Simulation summary

When Tl$_{3}$Y$_{2}$PuS$_{6}$ (C2/m, monoclinic) is calculated with r2SCAN+rVV10 shifted to the HSE06 gap, the theoretical absorption edge offset above E$_{g}$ is 0.34 eV, the direct-transition absorption onset at α = 10 × 10⁴ cm⁻¹ is 3.71 eV, the coefficient of direct absorption for 589 nm light is 0.00 per μm and the photovoltaic efficiency limit of a 0.5 μm film from direct optical transitions is 6.0 %.

When Li$_{2}$Ni$_{3}$O$_{6}$ (P$\bar{1}$, triclinic) is calculated with r2SCAN+U shifted to the HSE06 gap, the theoretical absorption edge offset above E$_{g}$ is 0.22 eV, the direct-transition absorption onset at α = 10 × 10⁴ cm⁻¹ is 2.35 eV, the coefficient of direct absorption for 589 nm light is 1.3 per μm and the photovoltaic efficiency limit of a 0.5 μm film from direct optical transitions is 17.8 %.

When RbPbAs (P3m1) is calculated with r2SCAN+rVV10 shifted to the HSE06 gap, the theoretical absorption edge offset above E$_{g}$ is 0.20 eV, the direct-transition absorption onset at α = 10 × 10⁴ cm⁻¹ is 1.54 eV, the coefficient of direct absorption for 589 nm light is 21 per μm and the photovoltaic efficiency limit of a 0.5 μm film from direct optical transitions is 18.3 %.

We ran r2SCAN+rVV10 shifted to the HSE06 gap on PdAsS (Pbcn, orthorhombic) and found that its theoretical absorption edge offset above E$_{g}$ is 0.28 eV, its direct-transition absorption onset at α = 10 × 10⁴ cm⁻¹ is 2.08 eV, its coefficient of direct absorption for 589 nm light is 10 per μm and its photovoltaic efficiency limit of a 0.5 μm film from direct optical transitions is 23.7 %.

We ran r2SCAN+rVV10 shifted to the HSE06 gap on ordered Sb$_{2}$Se$_{2.25}$S$_{0.75}$ (P$\bar{1}$, triclinic) and found that its theoretical absorption edge offset above E$_{g}$ is 0.16 eV, its direct-transition absorption onset at α = 10 × 10⁴ cm⁻¹ is 1.98 eV, its coefficient of direct absorption for 589 nm light is 15 per μm and its photovoltaic efficiency limit of a 0.5 μm film from direct optical transitions is 26.8 %.

We ran r2SCAN+rVV10 shifted to the HSE06 gap on RbTl2In3Br6 (C2/m) and found that its theoretical absorption edge offset above E$_{g}$ is 0.03 eV, its direct-transition absorption onset at α = 10 × 10⁴ cm⁻¹ is 3.23 eV, its coefficient of direct absorption for 589 nm light is 0.00 per μm and its photovoltaic efficiency limit of a 0.5 μm film from direct optical transitions is 11.0 %.

When BePo (P6$_{3}$mc, hexagonal) is calculated with r2SCAN+rVV10 shifted to the HSE06 gap, the theoretical absorption edge offset above E$_{g}$ is 0.26 eV, the direct-transition absorption onset at α = 10 × 10⁴ cm⁻¹ is 3.56 eV, the coefficient of direct absorption for 589 nm light is 0.00 per μm and the photovoltaic efficiency limit of a 0.5 μm film from direct optical transitions is 9.2 %.

We ran r2SCAN shifted to the HSE06 gap on Ba$_{3}$Sc$_{2}$AmO$_{9}$ (P$\bar{3}$m1, trigonal) and found that its theoretical absorption edge offset above E$_{g}$ is 0.27 eV, its direct-transition absorption onset at α = 10 × 10⁴ cm⁻¹ is 2.61 eV, its coefficient of direct absorption for 589 nm light is 3.3 per μm and its photovoltaic efficiency limit of a 0.5 μm film from direct optical transitions is 22.3 %.